Calculated properties

Crystal; Symmetry; Method; Remark; Formation energy referenced to the P2/m phases of KNaIn2I4 and KNaIn2Br4 [meV/atom]
KNaIn2I2Br2; P2/m; HSE06; doubtful: the cell and its end members may not have kept one structure; 8.363